First-principles data

According to SevenNet-l3i5 (machine-learned potential), ordered Mg2HfSi0.5Ge0.5N4 in P1, No. 1 has a formation energy from the elements of -1.06 eV atom⁻¹.

At the PET-OMAD-S (machine-learned potential) level, ordered W0.5Mo0.5N in P-6m2, No. 187 (P-6m2 order with 6% unlike pairs) shows a formation energy from the elements of -0.50 eV atom⁻¹.